Q: What does hybrid DFT (HSE06) give for a pair made of the Li interstitial and a Li substitutional on Ga in wurtzite GaN in No. 186 (charge +1, spin 1, about Cs symmetry, nucleus: Ga with 4 N at 1.91 to 2.00 Å and 1 Li at 2.48 Å, 2.0 Å from the atom with the most spin)?
A: The C_Q(⁶⁹Ga) is 28.1 MHz, the asymmetry parameter of the electric-field-gradient (EFG) tensor is 0.40, the integrated spin magnetization in the atom's Voronoi volume is -0.002 electrons, the s-projected spin magnetization within the atom's PAW sphere is -0.005 electrons, the PAW-sphere p spin population of the atom is -0.007 electrons and the integrated d spin density inside the atomic PAW sphere is 0.010 electrons.